DFT results

| formula | symmetry | theory | mean atomic volume [Å³/atom] |
|---|---|---|---|
| W3Rh2Pt | P3m1 | r2SCAN | 15.1 |